DFT results

## CaO6Pb2Ru [R-3, #148], R-3 chemical order, 50% hetero-pairs
PBEsol+DMFT results
maximum long-time d-shell magnetic moment in the paramagnetic phase: 2.011 Bohr magnetons
largest instantaneous d-shell moment m_inst: 2.438 Bohr magnetons

## Cu6Fe2S8Zr [P-4m2, #115]
PBEsol+DMFT results
remark: not the ground state
maximum long-time d-shell magnetic moment in the paramagnetic phase: 2.709 Bohr magnetons
largest instantaneous d-shell moment m_inst: 2.924 Bohr magnetons

## CaCu2O3 [Pmmn, #59], +0.5% equibiaxial strain in (001)
PBEsol+DMFT results
maximum long-time d-shell magnetic moment in the paramagnetic phase: 0.822 Bohr magnetons
largest instantaneous d-shell moment m_inst: 0.930 Bohr magnetons

## CoFe14In [Cmmm, #65]
PBEsol+DMFT results
maximum long-time d-shell magnetic moment in the paramagnetic phase: 1.950 Bohr magnetons
largest instantaneous d-shell moment m_inst: 2.421 Bohr magnetons